HSE06-D3(BJ)//r2SCAN+rVV10 gives the etch step (*O)3SiCl + Cl2(g) → (*O)2SiCl2 + *OCl (Cl2 breaking the Si-O back bond) on OH-terminated amorphous SiO₂ (4.1 OH nm⁻²) (Si site, reactant r(Si-O) = 1.61, 1.63, 1.64 Å and r(Si-Cl) = 2.01 Å, rupture of the 1.64 Å bond, A_cell = 1.45 nm²) (remark: one patch of a glass that a learned potential made; one site of one small amorphous model; the surface is metastable, as it has a lower form) a calculated initial thin-slab band gap including surface states of 7.05 eV, a pre-reaction highest occupied energy level of the slab with respect to vacuum of -8.64 eV, a lowest unoccupied level of the slab relative to the vacuum level before reaction of -1.58 eV and a calculated thin-slab band gap including surface states with the products adsorbed of 5.44 eV. HSE06-D3(BJ)//r2SCAN+rVV10 gives the etch step (*N)2(*NH)Si(OH) + H2O(g) → (*N)(*NH)Si(OH)2 + *NH (H2O breaking the Si-N back bond (to *N)) on OH/NH-terminated β-Si₃N₄(0001) (6.0 OH/nm², 6.0 NH/nm²) (periodic slab with a lateral area of 1.50 nm²) (remark: one edge is a state of the slab's back; the surface is metastable, as it has a lower form) a calculated initial thin-slab band gap including surface states of 5.02 eV, a pre-reaction highest occupied energy level of the slab with respect to vacuum of -7.26 eV, a lowest unoccupied level of the slab relative to the vacuum level before reaction of -2.24 eV and a calculated thin-slab band gap including surface states with the products adsorbed of 5.05 eV. HSE06-D3(BJ)//r2SCAN+rVV10 gives the etch step *Al + *OH + HF(g) + NH3(g) → *Al-F + H2O(g) + NH3(g) (HF turning OH into H2O, with NH3 as the proton's relay) on AlN(0001) with 3 OH + 1 H₂O per four top-layer Al atoms, one on each (periodic slab with a lateral area of 1.00 nm²) (remark: one edge is a state of the slab's back; other bonds change too; the polar slab has an unscreened field; the saddle covers only a later part of the step; the surface is metastable, as it has a lower form) a calculated thin-slab band gap including surface states at the transition state of 3.98 eV. HSE06-D3(BJ)//r2SCAN+rVV10 predicts that the etch step (*Ge)SiCl3 + HCl(g) → *GeH + SiCl4(g) (HCl breaking the last Si-Ge back bond; once the site has reacted with 2 HCl) on Si0.5Ge0.5(100)-(2×1), with one Cl on each dimer atom (at the Si that starts bonded to Cl at 2.03, Cl at 2.03, Cl at 2.04 and Ge at 2.43 Å, whose 2.43 Å bond breaks, 1.22 nm² cell) (remark: includes the strain of a crowded layer; its k-points omit Γ, so the gap may be too wide; may include the relief of strain in an etched pit; one random arrangement of the alloy; other bonds change too) has a calculated electronic band gap of the thin slab model at the end of the step, including surface states, with any evolved gas removed of 2.02 eV, a slab HOMO energy vs. vacuum after reaction, with any gas-phase product removed of -6.59 eV and a lowest unoccupied eigenvalue of the reacted slab, referenced to the vacuum level, with no gas-phase products present of -4.57 eV. HSE06-D3(BJ)//r2SCAN+rVV10 gives the reaction Si-H* + Si2H6 → Si-SiH3* + SiH4 (ligand exchange on a hydrogen-ended surface) on H/Si(100)-(2×1) with one H at each end of every dimer (periodic cell with a 1.18 nm² cross section) (remark: its k-points omit Γ, so the gap may be too wide) a calculated band gap of the thin slab before the reaction step (surface states included) of 2.12 eV, a vacuum-aligned highest occupied eigenvalue of the initial slab of -5.50 eV, a slab LUMO energy relative to vacuum before the reaction step of -3.38 eV, a calculated band gap of the thin slab at the transition state (surface states included) of 2.12 eV, a calculated thin-slab band gap with surface states for the product surface after any gaseous product has desorbed of 2.13 eV and a slab HOMO energy vs. vacuum after reaction (any gas-phase product removed) of -5.51 eV. HSE06-D3(BJ)//r2SCAN+rVV10 gives the reaction CH3* + H* → CH4(g) (recombinative desorption) at two neighbouring top atoms (Si-CH3 and Si-H) on otherwise H-terminated 4H-SiC(0001) (periodic cell with a 0.98 nm² cross section) (remark: its k-points omit Γ, so the gap may be too wide) a calculated band gap of the thin slab before the reaction step (surface states included) of 3.76 eV, a vacuum-aligned highest occupied eigenvalue of the initial slab of -6.37 eV, a slab LUMO energy relative to vacuum before the reaction step of -2.62 eV, a calculated band gap of the thin slab at the transition state (surface states included) of 2.28 eV, a calculated thin-slab band gap with surface states for the product surface after any gaseous product has desorbed of 2.11 eV and a slab HOMO energy vs. vacuum after reaction (any gas-phase product removed) of -5.53 eV. HSE06-D3(BJ)//r2SCAN+rVV10 gives the etch step (*Ge)2(*GeH)GeF + HF(g) + H2O(g) → (*Ge)2GeF2 + *GeH2 + H2O(g) (HF breaking the Ge-Ge dimer bond, with H2O as the proton's relay) on (2×1)-reconstructed Ge(100) surface with each dimer atom capped by a single H (periodic slab with a lateral area of 1.28 nm²) (remark: its k-points omit Γ, so the gap may be too wide) a calculated initial thin-slab band gap including surface states of 1.75 eV, a pre-reaction highest occupied energy level of the slab with respect to vacuum of -5.41 eV, a lowest unoccupied level of the slab relative to the vacuum level before reaction of -3.66 eV, a calculated thin-slab band gap including surface states at the transition state of 1.76 eV, a calculated electronic band gap of the thin slab model at the end of the step, including surface states, with any evolved gas removed of 1.83 eV and a slab HOMO energy vs. vacuum after reaction, with any gas-phase product removed of -5.45 eV. HSE06-D3(BJ)//r2SCAN+rVV10 gives the etch step *Ga + *OH + HF(g) → *Ga-F + H2O(g) (HF turning OH into H2O) on GaN(10-10), with one OH on each top Ga and one H on each top N (0.99 nm² cell) a calculated initial thin-slab band gap including surface states of 3.84 eV, a pre-reaction highest occupied energy level of the slab with respect to vacuum of -7.14 eV, a lowest unoccupied level of the slab relative to the vacuum level before reaction of -3.30 eV, a calculated thin-slab band gap including surface states at the transition state of 3.84 eV, a calculated electronic band gap of the thin slab model at the end of the step, including surface states, with any evolved gas removed of 3.84 eV and a slab HOMO energy vs. vacuum after reaction, with any gas-phase product removed of -7.41 eV.